Relaxed structures from a DFT study of the etch step (*CH2)Si(CH3)3 + H2O(g) → *CH3 + Si(CH3)3(OH)(g) (H2O breaking the last Si-C back bond) on α-cristobalite SiO2(101) with 4.9 single silanols per nm²

They can include metastable forms, forms that only their symmetry keeps from distorting, and reference structures, such as a clean host or a free molecule. Many lattices were held, and may come from another functional. Learned potentials proposed many of the starting structures, and made any amorphous part.

A slab (4 C, 28 H, 64 O and 33 Si atoms), relaxed in r2SCAN+rVV10 with the first 40 atoms held:
129
Lattice="12.8567 0 0 -2.0524 12.6918 0 0 0 27.5" pbc="T T F"
H 7.08 2.814 6
H 3.353 5.987 6
H -0.375 9.16 6
H 8.755 12.333 6
H 1.73 0.184 6.474
H 10.859 3.357 6.474
H 7.132 6.53 6.474
H 3.405 9.703 6.474
O 5.86 1.102 7.332
O 2.133 4.275 7.332
O 11.262 7.448 7.332
O 7.535 10.621 7.332
Si 6.589 2.542 7.355
Si 2.862 5.715 7.355
Si -0.866 8.888 7.355
Si 8.264 12.061 7.355
Si 2.254 0.295 7.843
O 9.267 0.518 7.773
Si 11.383 3.467 7.843
O 5.539 3.691 7.773
Si 7.656 6.64 7.843
O 1.812 6.864 7.773
Si 3.929 9.813 7.843
O 10.941 10.037 7.773
O 0 2.816 7.898
O 9.129 5.989 7.898
O 5.402 9.162 7.898
O 1.675 12.335 7.898
Si 5.232 0.017 8.345
O 2.383 1.84 8.29
Si 1.505 3.19 8.345
O 11.512 5.013 8.29
Si 10.634 6.363 8.345
O 7.785 8.186 8.29
Si 6.907 9.536 8.345
O 4.058 11.358 8.29
O 7.806 2.577 8.414
O 4.078 5.75 8.414
O 0.351 8.923 8.414
O 9.481 12.096 8.414
Si 9.11 1.723 8.846
Si 1.647 8.061 8.846
O 10.409 2.681 8.863
Si 5.379 4.893 8.852
O 6.68 5.85 8.865
O 2.952 9.017 8.869
Si 10.777 11.238 8.852
O -0.773 12.19 8.866
O 5.239 0.62 9.848
O 1.546 3.846 9.816
O 10.679 7.019 9.817
O 6.898 10.17 9.833
O 8.948 1.152 10.344
O 1.432 7.422 10.315
O 10.548 10.666 10.345
O 5.203 4.317 10.354
O 0.173 2.128 11.231
O 9.215 5.352 11.203
Si 4.622 0.413 11.328
Si 0.901 3.573 11.262
Si 10.007 6.763 11.254
O 5.465 8.55 11.316
Si 6.265 9.964 11.304
O 1.734 11.721 11.364
O -0.154 4.749 11.606
O 8.99 7.964 11.598
O 3.629 1.65 11.661
O 5.275 11.173 11.688
Si 1.936 7.643 11.833
Si 9.462 1.385 11.862
Si 5.709 4.541 11.877
Si 11.085 10.833 11.865
O -0.31 10.171 12
O 10.932 0.763 12.098
O 7.178 3.92 12.117
O 3.405 7.007 12.057
O 9.589 2.956 12.23
O 5.83 6.112 12.237
O 2.083 9.211 12.153
Si 8.723 4.311 12.349
O -1.62 12.391 12.272
O 5.795 0.441 12.44
Si 12.484 1.096 12.365
O 2.065 3.641 12.382
O 11.166 6.756 12.386
Si 4.926 7.442 12.362
O 7.46 9.958 12.397
Si 1.217 10.563 12.373
Si -0.375 5.885 12.74
O 8.416 0.639 12.822
Si 3.387 2.797 12.777
O 0.902 6.883 12.829
Si 8.767 9.079 12.755
O 10.05 10.062 12.845
O 4.667 3.784 12.858
Si 5.094 12.314 12.852
O -0.153 1.792 13.826
O 8.942 5.011 13.809
O 4.985 8.035 13.889
O 1.402 11.05 13.9
H 0.747 1.737 14.18
O 3.003 2.174 14.23
H 9.847 4.967 14.154
O -0.704 5.175 14.171
H 5.864 8.226 14.244
O 8.426 8.347 14.169
H -0.37 4.277 14.295
H 8.711 7.43 14.268
H 6.539 2.287 14.471
H 1.799 10.365 14.485
H 4.231 10.865 14.609
C 4.988 11.655 14.553
H 3.622 1.593 14.686
H 3.423 8.665 14.824
H 5.958 11.186 14.77
H 8.144 2.096 15.17
H 2.041 8.22 15.329
O 2.618 8.99 15.268
C 7.076 1.98 15.375
H 2.181 12.666 15.404
Si 6.661 0.233 15.906
H 6.811 2.685 16.17
C 4.834 0.125 16.307
H 4.478 1.009 16.846
H 2.573 11.944 16.936
H 6.684 12.58 17.225
C 5.611 12.494 17.423
H 5.413 11.467 17.747
H 7.426 0.467 18.259

A slab (4 C, 28 H, 64 O and 33 Si atoms), relaxed in r2SCAN+rVV10 with the first 40 atoms held:
129
Lattice="12.8567 0 0 -2.0524 12.6918 0 0 0 27.5" pbc="T T F"
H 7.08 2.814 6
H 3.353 5.987 6
H -0.375 9.16 6
H 8.755 12.333 6
H 1.73 0.184 6.474
H 10.859 3.357 6.474
H 7.132 6.53 6.474
H 3.405 9.703 6.474
O 5.86 1.102 7.332
O 2.133 4.275 7.332
O 11.262 7.448 7.332
O 7.535 10.621 7.332
Si 6.589 2.542 7.355
Si 2.862 5.715 7.355
Si -0.866 8.888 7.355
Si 8.264 12.061 7.355
Si 2.254 0.295 7.843
O 9.267 0.518 7.773
Si 11.383 3.467 7.843
O 5.539 3.691 7.773
Si 7.656 6.64 7.843
O 1.812 6.864 7.773
Si 3.929 9.813 7.843
O 10.941 10.037 7.773
O 0 2.816 7.898
O 9.129 5.989 7.898
O 5.402 9.162 7.898
O 1.675 12.335 7.898
Si 5.232 0.017 8.345
O 2.383 1.84 8.29
Si 1.505 3.19 8.345
O 11.512 5.013 8.29
Si 10.634 6.363 8.345
O 7.785 8.186 8.29
Si 6.907 9.536 8.345
O 4.058 11.358 8.29
O 7.806 2.577 8.414
O 4.078 5.75 8.414
O 0.351 8.923 8.414
O 9.481 12.096 8.414
Si 9.112 1.723 8.846
Si 10.776 11.238 8.849
O 10.409 2.683 8.863
Si 5.378 4.89 8.854
O 6.679 5.848 8.864
Si 1.65 8.063 8.851
O 2.951 9.023 8.868
O -0.771 12.186 8.869
O 1.525 3.871 9.798
O 10.671 7.021 9.816
O 6.922 10.167 9.829
O 5.217 0.606 9.86
O 8.966 1.149 10.346
O 5.201 4.286 10.344
O 1.457 7.471 10.343
O 10.533 10.667 10.34
O 0.178 2.144 11.229
Si 0.881 3.605 11.244
O 9.182 5.378 11.207
Si 9.988 6.781 11.251
O 5.433 8.575 11.296
Si 6.254 9.97 11.283
Si 4.624 0.441 11.357
O 1.75 11.733 11.443
O -0.196 4.763 11.581
O 8.98 7.995 11.583
O 5.286 11.217 11.607
O 3.63 1.668 11.701
Si 9.468 1.404 11.864
Si 5.694 4.539 11.869
Si 1.936 7.655 11.879
Si 11.049 10.85 11.861
O -0.349 10.17 12.01
O 10.938 0.796 12.138
O 7.162 3.916 12.129
O 3.411 7.055 12.116
O 9.58 2.978 12.214
O 5.832 6.119 12.16
O 2.064 3.713 12.33
Si 8.704 4.325 12.349
O 2.031 9.222 12.271
O -1.629 12.405 12.259
Si 12.498 1.125 12.378
O 11.142 6.775 12.387
Si 4.953 7.458 12.375
O 7.429 9.969 12.401
Si 1.165 10.574 12.39
O 5.808 0.448 12.463
Si -0.405 5.887 12.731
Si 8.741 9.095 12.75
O 8.412 0.658 12.82
Si 3.349 2.843 12.796
O 0.88 6.868 12.824
Si 5.114 12.301 12.819
O 4.649 3.81 12.865
O 10.017 10.089 12.851
O -0.1 1.81 13.832
O 8.934 5.011 13.814
O 5.146 8.013 13.887
O 1.255 11.135 13.933
H 0.829 1.853 14.122
H 9.844 4.966 14.146
O -0.765 5.167 14.149
O 2.879 2.263 14.224
H 6.056 8.058 14.209
O 8.41 8.346 14.159
H -0.373 4.302 14.318
H 8.731 7.441 14.263
H 5.478 10.504 14.361
C 5.025 11.499 14.465
H 0.898 10.549 14.608
H 3.466 1.655 14.75
H 3.984 11.294 14.736
H 8.12 12.515 14.658
H 2.068 12.449 14.884
H 7.647 1.97 15.036
H 5.286 0.668 15.333
O 4.346 0.502 15.474
H 8.034 11.009 15.58
C 7.789 12.076 15.603
Si 5.959 12.324 15.887
C 7.615 1.466 16.006
H 8.376 12.533 16.406
H 6.645 1.671 16.473
H 8.361 1.953 16.643
H 5.642 10.414 17.445
C 5.439 11.489 17.476
H 4.367 11.62 17.656
H 5.972 11.903 18.338

A slab (4 C, 28 H, 64 O and 33 Si atoms), relaxed in r2SCAN+rVV10 with the first 40 atoms held:
129
Lattice="12.8567 0 0 -2.0524 12.6918 0 0 0 27.5" pbc="T T F"
H 7.08 2.814 6
H 3.353 5.987 6
H -0.375 9.16 6
H 8.755 12.333 6
H 1.73 0.184 6.474
H 10.859 3.357 6.474
H 7.132 6.53 6.474
H 3.405 9.703 6.474
O 5.86 1.102 7.332
O 2.133 4.275 7.332
O 11.262 7.448 7.332
O 7.535 10.621 7.332
Si 6.589 2.542 7.355
Si 2.862 5.715 7.355
Si -0.866 8.888 7.355
Si 8.264 12.061 7.355
Si 2.254 0.295 7.843
O 9.267 0.518 7.773
Si 11.383 3.467 7.843
O 5.539 3.691 7.773
Si 7.656 6.64 7.843
O 1.812 6.864 7.773
Si 3.929 9.813 7.843
O 10.941 10.037 7.773
O 0 2.816 7.898
O 9.129 5.989 7.898
O 5.402 9.162 7.898
O 1.675 12.335 7.898
Si 5.232 0.017 8.345
O 2.383 1.84 8.29
Si 1.505 3.19 8.345
O 11.512 5.013 8.29
Si 10.634 6.363 8.345
O 7.785 8.186 8.29
Si 6.907 9.536 8.345
O 4.058 11.358 8.29
O 7.806 2.577 8.414
O 4.078 5.75 8.414
O 0.351 8.923 8.414
O 9.481 12.096 8.414
Si 10.773 11.234 8.841
Si 9.111 1.721 8.852
O 10.409 2.682 8.864
Si 5.379 4.891 8.853
O 6.681 5.849 8.866
Si 1.651 8.067 8.856
O 2.956 9.02 8.865
O -0.778 12.189 8.869
O 5.238 0.638 9.842
O 1.511 3.85 9.815
O 10.675 7.02 9.817
O 6.923 10.169 9.83
O 5.204 4.299 10.349
O 10.515 10.603 10.305
O 8.973 1.152 10.357
O 1.462 7.508 10.361
O 9.195 5.384 11.223
Si 4.616 0.417 11.32
O 0.102 2.211 11.306
Si 0.869 3.636 11.271
Si 9.994 6.79 11.252
O 5.476 8.574 11.328
Si 6.274 9.983 11.293
O 1.763 11.704 11.327
O -0.153 4.836 11.617
O 8.985 8.006 11.579
O 5.303 11.224 11.62
O 3.61 1.645 11.662
Si 11.072 10.825 11.801
Si 9.45 1.399 11.887
Si 5.7 4.542 11.875
Si 1.954 7.729 11.893
O -0.327 10.166 11.961
O 7.17 3.929 12.137
O 3.416 7.088 12.117
O -1.633 12.402 12.103
O 10.911 0.77 12.187
O 9.585 2.976 12.224
O 5.816 6.115 12.201
O 2.07 9.287 12.292
O 5.783 0.438 12.439
Si 12.479 1.088 12.368
O 2.058 3.682 12.362
Si 8.715 4.327 12.361
O 11.141 6.808 12.395
Si 4.956 7.471 12.401
O 7.463 9.998 12.399
Si 1.17 10.63 12.391
Si 8.764 9.11 12.742
O 8.379 0.678 12.845
Si 3.364 2.812 12.758
Si -0.381 5.972 12.753
O 0.898 6.949 12.848
O 10.051 10.105 12.847
Si 5.088 12.309 12.827
O 4.659 3.777 12.855
O 8.946 5.012 13.826
O -0.041 1.567 13.896
O 5.119 8.022 13.916
O 1.211 11.269 13.871
H 0.888 1.807 14.066
O 2.912 2.203 14.201
H 9.853 4.959 14.163
O -0.749 5.294 14.19
H 6.018 8.165 14.235
O 8.459 8.38 14.164
H 8.75 7.464 14.26
H 4.127 10.787 14.424
H 0.357 11.345 14.358
C 4.971 11.49 14.456
H -0.127 4.672 14.579
H 5.876 10.875 14.563
H 3.546 1.669 14.7
H 11.005 10.885 14.777
H -1.616 12.397 14.844
H 5.53 1.681 15.004
O -1.216 11.546 15.083
H 8.521 1.601 15.422
H 4.513 0.277 15.469
C 5.335 0.934 15.782
Si 4.798 12.543 15.999
H 9.271 0.285 16.328
C 8.372 0.906 16.252
H 5.052 1.453 16.701
H 8.295 1.489 17.175
H 3.643 10.812 17.351
C 4.544 11.421 17.472
H 5.389 10.739 17.604
H 4.436 11.998 18.396

A slab (1 C, 18 H, 63 O and 32 Si atoms), relaxed in r2SCAN+rVV10 with the first 40 atoms held:
114
Lattice="12.8567 0 0 -2.0524 12.6918 0 0 0 27.5" pbc="T T F"
H 7.08 2.814 6
H 3.353 5.987 6
H -0.375 9.16 6
H 8.755 12.333 6
H 1.73 0.184 6.474
H 10.859 3.357 6.474
H 7.132 6.53 6.474
H 3.405 9.703 6.474
O 5.86 1.102 7.332
O 2.133 4.275 7.332
O 11.262 7.448 7.332
O 7.535 10.621 7.332
Si 6.589 2.542 7.355
Si 2.862 5.715 7.355
Si -0.866 8.888 7.355
Si 8.264 12.061 7.355
Si 2.254 0.295 7.843
O 9.267 0.518 7.773
Si 11.383 3.467 7.843
O 5.539 3.691 7.773
Si 7.656 6.64 7.843
O 1.812 6.864 7.773
Si 3.929 9.813 7.843
O 10.941 10.037 7.773
O 0 2.816 7.898
O 9.129 5.989 7.898
O 5.402 9.162 7.898
O 1.675 12.335 7.898
Si 5.232 0.017 8.345
O 2.383 1.84 8.29
Si 1.505 3.19 8.345
O 11.512 5.013 8.29
Si 10.634 6.363 8.345
O 7.785 8.186 8.29
Si 6.907 9.536 8.345
O 4.058 11.358 8.29
O 7.806 2.577 8.414
O 4.078 5.75 8.414
O 0.351 8.923 8.414
O 9.481 12.096 8.414
Si 10.776 11.238 8.849
Si 9.108 1.721 8.85
O 10.409 2.678 8.863
Si 5.378 4.891 8.853
O 6.68 5.848 8.865
Si 1.65 8.066 8.855
O 2.954 9.02 8.868
O -0.772 12.187 8.869
O 5.261 0.625 9.84
O 1.541 3.836 9.822
O 10.674 7.015 9.818
O 6.905 10.166 9.833
O 8.94 1.152 10.35
O 5.19 4.297 10.344
O 10.531 10.663 10.338
O 1.442 7.506 10.358
O 0.137 2.123 11.225
O 9.187 5.351 11.194
Si 9.989 6.757 11.248
Si 4.621 0.394 11.299
Si 0.881 3.562 11.262
O 5.46 8.537 11.3
Si 6.257 9.948 11.296
O 1.764 11.676 11.307
O 3.595 1.607 11.607
O -0.166 4.744 11.601
O 8.975 7.963 11.586
O 5.272 11.172 11.659
Si 9.43 1.389 11.876
Si 5.675 4.519 11.876
Si 1.919 7.675 11.898
Si 11.047 10.837 11.86
O -0.342 10.181 12.003
O 10.897 0.764 12.13
O 7.15 3.912 12.12
O 3.394 7.063 12.105
O 9.562 2.961 12.234
O 5.786 6.088 12.227
Si 8.693 4.315 12.346
O 2.014 9.23 12.341
O -1.655 12.393 12.27
O 5.767 0.422 12.435
Si 12.452 1.101 12.369
O 2.041 3.601 12.391
O 11.143 6.746 12.383
Si 4.933 7.452 12.39
O 7.443 9.95 12.4
Si 1.173 10.608 12.364
Si 3.363 2.737 12.745
Si -0.4 5.872 12.741
O 8.371 0.65 12.835
O 4.632 3.735 12.837
O 0.874 6.865 12.835
Si 8.748 9.066 12.752
O 10.027 10.058 12.846
Si 5.073 12.295 12.83
O -0.162 1.794 13.827
O 8.915 5.025 13.8
O 1.293 11.347 13.818
O 5.082 8.046 13.892
H 0.755 1.776 14.143
H 9.82 4.977 14.146
O 3.012 2.014 14.166
O -0.759 5.151 14.158
H 8.688 7.399 14.244
H 5.98 8.176 14.223
O 8.423 8.324 14.163
H 3.411 1.148 14.315
H -0.408 4.264 14.303
H 4.135 10.776 14.502
C 4.914 11.542 14.493
H 1.096 10.818 14.596
H 5.856 11.07 14.787
H 4.669 12.301 15.241

A slab (1 C, 18 H, 63 O and 32 Si atoms), relaxed in r2SCAN+rVV10 with the first 40 atoms held:
114
Lattice="12.8567 0 0 -2.0524 12.6918 0 0 0 27.5" pbc="T T F"
H 7.08 2.814 6
H 3.353 5.987 6
H -0.375 9.16 6
H 8.755 12.333 6
H 1.73 0.184 6.474
H 10.859 3.357 6.474
H 7.132 6.53 6.474
H 3.405 9.703 6.474
O 5.86 1.102 7.332
O 2.133 4.275 7.332
O 11.262 7.448 7.332
O 7.535 10.621 7.332
Si 6.589 2.542 7.355
Si 2.862 5.715 7.355
Si -0.866 8.888 7.355
Si 8.264 12.061 7.355
Si 2.254 0.294 7.843
O 9.266 0.518 7.774
Si 11.383 3.467 7.843
O 5.539 3.691 7.774
Si 7.656 6.64 7.843
O 1.812 6.864 7.774
Si 3.929 9.813 7.843
O 10.942 10.037 7.774
O 0 2.816 7.898
O 9.129 5.989 7.898
O 5.402 9.162 7.898
O 1.675 12.335 7.898
Si 5.232 0.017 8.345
O 2.383 1.84 8.29
Si 1.505 3.19 8.345
O 11.512 5.013 8.29
Si 10.634 6.363 8.345
O 7.785 8.186 8.29
Si 6.907 9.536 8.345
O 4.058 11.358 8.29
O 7.806 2.577 8.414
O 4.078 5.75 8.414
O 0.351 8.923 8.414
O 9.48 12.096 8.414
Si 10.776 11.238 8.849
Si 9.108 1.721 8.851
O 10.409 2.678 8.864
Si 5.378 4.891 8.852
O 6.679 5.849 8.866
Si 1.651 8.066 8.856
O 2.954 9.021 8.868
O -0.772 12.187 8.869
O 5.261 0.628 9.838
O 1.54 3.836 9.822
O 10.676 7.016 9.817
O 6.899 10.17 9.833
O 5.189 4.29 10.341
O 10.53 10.664 10.339
O 8.939 1.152 10.351
O 1.454 7.506 10.361
O 0.135 2.129 11.229
O 9.185 5.355 11.194
Si 9.987 6.76 11.246
Si 4.623 0.404 11.298
Si 0.88 3.568 11.263
O 5.447 8.548 11.3
Si 6.251 9.956 11.296
O 1.763 11.687 11.312
O 3.597 1.618 11.603
O -0.165 4.753 11.6
O 8.973 7.969 11.578
O 5.27 11.181 11.666
Si 9.428 1.391 11.877
Si 5.675 4.52 11.87
Si 1.922 7.683 11.903
Si 11.044 10.839 11.862
O -0.343 10.188 12.007
O 10.895 0.766 12.131
O 7.15 3.913 12.122
O 3.395 7.075 12.134
O 9.561 2.964 12.232
O 5.789 6.092 12.205
Si 8.692 4.318 12.345
O 2.015 9.241 12.339
O -1.659 12.396 12.269
O 5.77 0.435 12.432
Si 12.449 1.104 12.371
O 2.041 3.608 12.391
O 11.139 6.752 12.383
Si 4.942 7.455 12.392
O 7.439 9.954 12.398
Si 1.172 10.617 12.365
Si 3.364 2.744 12.745
Si -0.402 5.881 12.741
Si 8.743 9.069 12.747
O 8.372 0.654 12.84
O 4.63 3.745 12.837
O 0.87 6.876 12.836
O 10.023 10.058 12.846
Si 5.07 12.303 12.841
O -0.164 1.794 13.831
O 8.915 5.027 13.8
O 1.291 11.354 13.822
O 5.138 8.033 13.895
H 0.753 1.781 14.144
H 9.82 4.977 14.144
O 3.013 2.017 14.164
O -0.761 5.16 14.158
H 8.697 7.398 14.236
H 6.05 8.115 14.208
O 8.41 8.316 14.153
H 3.402 1.145 14.304
H -0.405 4.275 14.305
H 5.014 10.477 14.485
C 4.883 11.562 14.515
H 1.089 10.821 14.596
H 3.881 11.759 14.904
H 5.612 11.978 15.214

A slab (1 C, 18 H, 63 O and 32 Si atoms), relaxed in r2SCAN+rVV10 with the first 40 atoms held:
114
Lattice="12.8567 0 0 -2.0524 12.6918 0 0 0 27.5" pbc="T T F"
H 7.08 2.814 6
H 3.353 5.987 6
H -0.375 9.16 6
H 8.755 12.333 6
H 1.73 0.184 6.474
H 10.859 3.357 6.474
H 7.132 6.53 6.474
H 3.405 9.703 6.474
O 5.86 1.102 7.332
O 2.133 4.275 7.332
O 11.262 7.448 7.332
O 7.535 10.621 7.332
Si 6.589 2.542 7.355
Si 2.862 5.715 7.355
Si -0.866 8.888 7.355
Si 8.264 12.061 7.355
Si 2.254 0.295 7.843
O 9.267 0.518 7.773
Si 11.383 3.467 7.843
O 5.539 3.691 7.773
Si 7.656 6.64 7.843
O 1.812 6.864 7.773
Si 3.929 9.813 7.843
O 10.941 10.037 7.773
O 0 2.816 7.898
O 9.129 5.989 7.898
O 5.402 9.162 7.898
O 1.675 12.335 7.898
Si 5.232 0.017 8.345
O 2.383 1.84 8.29
Si 1.505 3.19 8.345
O 11.512 5.013 8.29
Si 10.634 6.363 8.345
O 7.785 8.186 8.29
Si 6.907 9.536 8.345
O 4.058 11.358 8.29
O 7.806 2.577 8.414
O 4.078 5.75 8.414
O 0.351 8.923 8.414
O 9.481 12.096 8.414
Si 10.776 11.238 8.849
Si 9.109 1.721 8.85
O 10.409 2.678 8.863
Si 5.378 4.891 8.853
O 6.68 5.848 8.865
Si 1.65 8.066 8.855
O 2.954 9.02 8.867
O -0.772 12.187 8.868
O 5.263 0.626 9.839
O 1.54 3.834 9.822
O 10.672 7.016 9.817
O 6.903 10.168 9.832
O 8.941 1.151 10.35
O 5.191 4.296 10.344
O 10.53 10.663 10.338
O 1.444 7.507 10.359
O 0.13 2.128 11.228
O 9.186 5.355 11.197
Si 9.987 6.76 11.249
Si 4.62 0.398 11.298
Si 0.879 3.565 11.263
O 5.458 8.54 11.299
Si 6.255 9.952 11.295
O 1.764 11.679 11.309
O 3.595 1.612 11.604
O -0.164 4.75 11.6
O 8.975 7.968 11.586
O 5.27 11.176 11.658
Si 9.428 1.39 11.876
Si 5.675 4.52 11.875
Si 1.92 7.678 11.899
Si 11.045 10.839 11.86
O -0.344 10.183 12.006
O 10.895 0.764 12.133
O 7.15 3.912 12.123
O 3.394 7.067 12.111
O 9.563 2.962 12.23
O 5.786 6.09 12.222
Si 8.693 4.316 12.347
O 2.015 9.235 12.338
O -1.656 12.396 12.266
O 5.764 0.426 12.436
Si 12.449 1.103 12.371
O 2.039 3.6 12.392
O 11.144 6.752 12.382
Si 4.936 7.454 12.391
O 7.441 9.956 12.398
Si 1.171 10.611 12.363
Si 3.363 2.738 12.745
Si -0.4 5.877 12.741
O 8.367 0.654 12.835
O 4.63 3.738 12.836
O 0.874 6.87 12.838
Si 8.744 9.071 12.752
O 10.025 10.062 12.848
Si 5.07 12.299 12.83
O -0.163 1.792 13.83
O 8.916 5.021 13.804
O 1.287 11.351 13.817
O 5.094 8.045 13.891
H 0.754 1.777 14.145
H 9.822 4.977 14.146
O 3.013 2.011 14.164
O -0.762 5.153 14.156
H 5.994 8.168 14.221
O 8.414 8.33 14.162
H 3.415 1.146 14.313
H -0.411 4.266 14.3
H 8.689 7.409 14.252
H 4.091 10.815 14.51
C 4.905 11.544 14.491
H 1.018 10.845 14.589
H 5.828 11.028 14.77
H 4.706 12.311 15.245
